{"compound": "slab model of the tetragonal HfO2 (001) surface (P42/nmc, free-standing, 4 cation layers)", "system": "indexing cell: 3.6 × 3.6 × 5.2 Å, adsorbates: none", "method": "one-shot HSE06 on r²SCAN+rVV10 orbitals and geometries", "remark": "not checked against measurements", "polymorph energy of the bulk from which the slab was cut, measured from the monoclinic (P21/c) bulk [meV per cation]": 155.5}
{"compound": "a free-standing (111) film of 2 cation layers cut from cubic P-43m ZrO2", "system": "bare", "method": "HSE06 on r²SCAN+rVV10 geometries", "remark": "not checked against measurements", "polymorph energy of the bulk from which the slab was cut, measured from the monoclinic (P21/c) bulk [meV per cation]": 124.0}